When trigonal HfSnSe₃Te in P3m1 is calculated with r2SCAN+D3(BJ), the K0 is 31 GPa.
When tetragonal Cu-Ni-Sn compound Cu₅NiSn₂ in I4/mmm is calculated with HSE, the ΔEf is -0.04 eV/atom.
We ran HSE on orthorhombic Na-Ag-Bi compound Na₂AgBi in Cmcm and found that its calculated minimum direct energy gap is 0.967 eV.
We ran HSE on cubic mercury cadmium sulfide (Hg₃CdS₄) in P4̄3m (at the lattice parameters of Hg₃ZnS₄) and found that its calculated minimum direct energy gap is 0.932 eV.
When tetragonal Sn₂Si₃C₄Ge in I4̄m2 is calculated with MACE-MPA-0 (machine-learned potential), the stiffness matrix element C44 is 69.06 GPa, the polycrystalline Poisson's ratio ν (Hill average) is 0.307, the HV (empirical estimate) is 8.839 GPa, the speed of sound (longitudinal, polycrystalline) is 6.504 km s⁻¹, the S-wave velocity of the polycrystalline material is 3.430 km s⁻¹ and the elastic Debye temperature θD is 465.4 K.
We ran r²SCAN on tetragonal Mg-Zn-Cu compound Mg₄ZnCu₃ in P4/mmm and found that its resistivity ρ at 300 K is 5.5 μΩ·cm.
When Ti3NbZn2 in P4/mmm is calculated with BEEF-vdW, the calculated energy band gap is 0.00 eV.
We ran r²SCAN on CsRbBr2 in P4/mmm and found that its minimum optical phonon frequency ω_min at the Γ point (imaginary modes negative) is 46.03 cm^-1, its mean κ_lat (T = 300 K) is 0.738 W/mK, its lattice contribution to the thermal conductivity normal to the c axis at 300 K is 0.760 W/mK, its κL along the c axis at 300 K is 0.694 W/mK and its mean phonon thermal conductivity κph at 300 K, excluding phonon-isotope scattering is 0.739 W/mK.